First-principles data

Compound	Symmetry	Case	Functional	Remark	Result
monoclinic Mo2ReSSe5	Cm	-	r2SCAN+D3(BJ)	without LO-TO splitting	ω_max(Γ) 387 1/cm
cubic ScNbFe4	F-43m	-	HSE06 hybrid DFT	without LO-TO splitting	ω_max(Γ) 348 1/cm
tetragonal Al2AsSb	P4/nmm	-	DFT (PBEsol)	-	volume per atom 20.4 A^3/atom
tetragonal Ti2W2CN	I-4m2	-	r2SCAN meta-GGA	-	volume per atom 12.4 A^3/atom
SrCuBiF	P4/nmm	-	HSE06 hybrid DFT	without LO-TO splitting	ω_max(Γ) 290 1/cm
Lu2HfO5	Cmcm	-	HSE06 hybrid DFT	-	calculated VBM–CBM gap 5.75 eV
tetragonal MgCd2WN4	I-42m	-	PET-MAD-S 1.6 (machine-learned potential)	-	lowest q = 0 optical phonon frequency ν_opt (minus sign if imaginary) 114.6 1/cm
In2SnI4	C2/m	at 0.5 GPa	r2SCAN meta-GGA	-	volume per atom 39.2 A^3/atom
CsCu3S2	P-3m1	-	PET-MAD-S 1.6+D3(BJ) (machine-learned potential)	-	volume per atom 25.9 A^3/atom
Ba2Te3S	P1	-	HSE06 hybrid DFT	doubtful: the gap is so narrow that the bands may be crossed or inverted	calculated VBM–CBM gap 0.11 eV
tetragonal CsNa2CuO2	I4/mmm	-	GAM	-	formation enthalpy -0.88 eV/atom
hexagonal SrZn5	P6/mmm	-	r2SCAN-L	-	electronic density of states near the Fermi level (within about 0.2 eV) 0.387 states/eV per atom